DFT results

Q: What does DFT-PBEsol give for AgCuO in Cmme, No. 67 (under an applied pressure of 10 GPa)?
A: The lowest Γ-point phonon frequency excluding acoustic modes (imaginary reported as negative) is -44.23 1/cm.

Task: estimate the PET-MAD-S 1.6 (machine-learned potential) result for AgNaCl$_2$ in R$\bar{3}$m, No. 166.
Answer: lowest Γ-point phonon frequency excluding acoustic modes (imaginary reported as negative) 78.47 1/cm

Q: What does PET-OMat-S (machine-learned potential) give for MgSiP2 in P3m1?
A: The lowest Γ-point phonon frequency excluding acoustic modes (imaginary reported as negative) is 91.33 1/cm.

Q: What does DFT-PBEsol give for TaMo$_2$CN$_2$ in P$\bar{6}$m2, No. 187?
A: The lowest Γ-point phonon frequency excluding acoustic modes (imaginary reported as negative) is 140.8 1/cm.

Q: What does SevenNet-0+D3(BJ) (machine-learned potential) give for InAlSb2 in R3m (-2% uniaxial strain along [0001])?
A: The lowest Γ-point phonon frequency excluding acoustic modes (imaginary reported as negative) is 45.28 1/cm.

Q: What does rev-vdW-DF2 give for K$_2$Ca$_2$Cl$_5$Br in Cmmm, No. 65?
A: The lowest Γ-point phonon frequency excluding acoustic modes (imaginary reported as negative) is -57.73 1/cm.

Q: What does DFT-PBEsol give for cubic strontium titanate (-1% strain applied along the [110] axis)?
A: The lowest Γ-point phonon frequency excluding acoustic modes (imaginary reported as negative) is -92.50 1/cm and the mean high-frequency relative permittivity is 6.371.
Experiment gives unstrained SrTiO3 (Pm-3m) an electronic permittivity of 6.2 (from n squared).

Task: estimate the DFT-PBE result for ZrWSi in P3m1, No. 156.
Answer: lowest Γ-point phonon frequency excluding acoustic modes (imaginary reported as negative) 127.6 1/cm

Q: What does EAM (force field) give for CoAgAl in F$\bar{4}$3m, No. 216 (remark: not the ground state)?
A: The lowest Γ-point phonon frequency excluding acoustic modes (imaginary reported as negative) is 175.4 1/cm.

Q: What does DFT-PBE give for Nb$_3$Au in Pm$\bar{3}$n, No. 223?
A: The lowest Γ-point phonon frequency excluding acoustic modes (imaginary reported as negative) is 77.15 1/cm.

Task: estimate the RPBE result for ordered Mg$_{0.5}$Zn$_{0.5}$O in P3m1, No. 156 (+2.4% biaxial strain parallel to (0001), zero out-of-plane strain).
Answer: lowest Γ-point phonon frequency excluding acoustic modes (imaginary reported as negative) 137.3 1/cm

Q: What does PET-OMat-S (machine-learned potential) give for CoAl (cobalt aluminide) in P2$_1$3, No. 198?
A: The lowest Γ-point phonon frequency excluding acoustic modes (imaginary reported as negative) is 127.5 1/cm.

Task: estimate the DFT-r2SCAN result for Sc3InN4 in P4/mmm.
Answer: lowest Γ-point phonon frequency excluding acoustic modes (imaginary reported as negative) 126.5 1/cm

Q: What does PET-OMAD-S (machine-learned potential) give for CuCdS$_2$ in C2/m, No. 12?
A: The lowest Γ-point phonon frequency excluding acoustic modes (imaginary reported as negative) is 70.61 1/cm.

Q: What does PET-OMAD-S (machine-learned potential) give for InAl2AsSb2 in P3m1?
A: The lowest Γ-point phonon frequency excluding acoustic modes (imaginary reported as negative) is 38.92 1/cm.

Task: estimate the PET-OMat-S (machine-learned potential) result for Sc$_4$Ga$_3$BN$_8$ in Pm, No. 6.
Answer: lowest Γ-point phonon frequency excluding acoustic modes (imaginary reported as negative) -472.9 1/cm